r2SCAN+rVV10//rev-vdW-DF2 predicts that SiH(CH3)3 adsorbed on the Pt (111) facet (remark: the same calculation in rev-vdW-DF2 missed its lab check on binding energies) has a harmonic free energy of adsorption at 10 Pa (200 °C) of 0.42 eV, a harmonic free energy of adsorption at 10 Pa (300 °C) of 0.64 eV and a harmonic free energy of adsorption at 10 Pa (400 °C) of 0.86 eV.

PBEsol ΔSCF on r2SCAN+rVV10 geometries gives a V atom (in C3H7O2V; bonded to 2 O, and to 2 O of the surface) of the adsorbed product of the step O-VO(OiPr)2* + H → O-VO(OiPr)* + iPrOH (earlier: VO(OiPr)3 binds at O-H and loses OiPr as iPrOH) on low-cristobalite SiO2 (101) facet terminated by single silanols at 4.9/nm² (0.61 nm⁻² coverage) (remark: not checked against measurements; the product may have lower forms; about the mean of a spin-split line; less sure for a transition metal in a compound) a core-level V 2p3/2 binding-energy shift (relative to V bonded to 4 O in gaseous VO(OiPr)3) of -0.84 eV.

LAK on r2SCAN geometries gives a Ga atom (bonded to 5 O; 2.69 Å from the defect) at interstitial H (charge +1; as a hydroxyl; nearest metals In at 2.6 Å, Ga at 2.7 Å, In at 2.7 Å, In at 2.8 Å and In at 2.8 Å) in a-In–Ga–Zn–O with cation ratio In:Ga:Zn = 3:1:1 (remark: such values missed their lab check; a learned potential made the glass) a quadrupole coupling C_Q of ⁷¹Ga of 10.0 MHz.

G0W0@ωB97X-D3(BJ)//ωB97X-D3(BJ) gives gaseous Ir(MeCp)(CO)2 (name: dicarbonyl(methylcyclopentadienyl)iridium) (remark: not checked against measurements) a binding energy of occupied level 25 (counted from the highest, with levels of like energy grouped) of 23.2 eV, a binding energy of occupied level 26 (counted from the highest, with levels of like energy grouped) of 24.4 eV, a binding energy of occupied level 27 (counted from the highest, with levels of like energy grouped) of 27.7 eV and a binding energy of occupied level 28 (counted from the highest, with levels of like energy grouped) of 33.9 eV.

r2SCAN+rVV10 + harmonic transition-state theory on rescaled r2SCAN geometries and vibrations gives He(i) migration in TiSi (titanium monosilicide) (space group Pnma) ([001] direction, where diffusivity is lowest) (remark: not checked against measurements) a log10 of the diffusivity in m²/s (100 °C) of -20.9, a log10 of the diffusivity in m²/s (400 °C) of -14.5, a log10 of the diffusivity in m²/s (800 °C) of -11.6, an activation energy of diffusion (Arrhenius slope at 400 °C) of 1.06 eV and a log10 of the diffusion prefactor D0 in m²/s (400 °C) of -6.6.

rev-vdW-DF2 gives an ordered monolayer of the sulfonic acid C12H26O3S (R-SO3H → RSO3* + ½ H2, R = dodecyl) on bare NiAl(110) (4.33 molecules per nm², 1 per cell) a number of gauche bonds in the tails of 0 per cell, a mean number of bonds to the surface of 2 per molecule and a mean bond length from the molecule's O to the surface's Al of 1.92 Å.

RPBE//rev-vdW-DF2 predicts that Si3H8 adsorbed on Si-terminated NbSi2(10-12) precovered with 9.1 Cl per nm² (in-plane cell area 1.53 nm²) (remark: the same calculation in rev-vdW-DF2 missed its lab check on clean surfaces; the surface itself rearranges; an adsorbed state may be short-lived; it may split as it lands; the layer has a lower arrangement that the search missed; the search may have missed a lower arrangement of the layer; may include a further rebuilding of the surface) has an adsorption energy (negative if bound) of 0.35 eV.

r2SCAN+rVV10 gives a C atom (in CH3; bonded to 3 H, and to Si of the surface) of reacted SiHMe3 (split into C2H7Si (on N and Si) and CH3 (on Si)) on clean β-Si3N4(0001) surface (0.67 nm⁻² coverage) (remark: the surface is metastable, as it has a lower form; other products may be lower) a shortest bond length C-H of 1.08 Å, a longest bond length C-H of 1.09 Å, a bond length C-Si (to the surface) of 1.84 Å and a height above the adsorbate-free surface's top heavy atom of 1.4 Å.